Calculations on NH adlayer on Al-terminated Ni2Al3(10-11) (1.21 nm² cell) with rev-vdW-DF2 (remark: the surface itself rearranges) yield a work function (12.4 per nm²) of 2.93 eV, a mean Bader charge per adsorbate (12.4 per nm²) of -1.65 e, a work function (13.2 per nm²) of 2.99 eV and a mean Bader charge per adsorbate (13.2 per nm²) of -1.60 e.

Calculations on formerly bare NbN(100) after exchanging 10.3 N per nm² for F at 3 F per N (0.78 nm² cell) with rev-vdW-DF2//r2SCAN+rVV10 (remark: a rebuilt layer, which a real surface needn't reach; the slab may be too thin) yield a work function of 6.30 eV and a change in work function from the unmodified surface of 2.74 eV.